ordered MgTe0.25Se0.75 (R3m, rhombohedral) / r2SCAN+rVV10 / lattice thermal conductivity in its best direction at 300 K by the Boltzmann equation in r2SCAN 13.59 W/(m K)